Calculated properties

(11-20)-oriented RbLaSe2 surface (#166), 17.6 Å film; r2SCAN+D3(BJ); ionisation energy 4.42 eV
(010)-oriented CaZnAs surface (#12), 10.5 Å film; TM; ionisation energy 3.48 eV
Al2SiSe (I-42d), (110) surface, 10.1 Å film; r2SCAN+D3(BJ); ionisation energy 5.31 eV
(100)-oriented InGa3Al2As6 surface (#5), 12.1 Å film; HISS+SOC; ionisation energy 5.73 eV
SrTeO4 (P2/c), (010) surface, 12.1 Å film; HSE06; ionisation energy 6.57 eV
(0001)-oriented Cs2CeCl6 surface (#164), 6.0 Å film; N12-SX; ionisation energy 7.85 eV
(110)-oriented Pb4Se3Te surface (#123), 12.4 Å film; PBEsol; ionisation energy 4.46 eV
(100)-oriented Y2Sc2AlN5 surface (#12), 18.8 Å film; HSE12s; ionisation energy 2.90 eV